First-principles data

According to r2SCAN, a selenium substitutional on phosphorus (Se_P) (next to 3 Al and 1 In) in Al₃InPAs₃ (P3m1) (1 in 6) has a lattice parameter along the a axis of 4.065 Å, a unit cell dimension c of 26.64 Å, an average nearest-neighbor distance at the 4-coordinate dopant site of 2.636 Å and a relative variation of the volume per atom of 1.103 %.
At the r2SCAN level, the (100) surface of Ag2ClBr (Fmm2) (11.2 Å film) shows a specific surface energy of 0.10 J m-2.
At the LDA level, the PbCO₂Cl (110) surface (C2/m) (12.4 Å film) shows a conduction band minimum below the vacuum level of 3.86 eV.
At the SevenNet-l3i5 (machine-learned potential) level, a nickel substitutional on zinc (Ni_Zn) in Zn₄Pt₄La₃ (C2/m) (1 in 12) shows a substitution energy E_sub of 0.63 eV.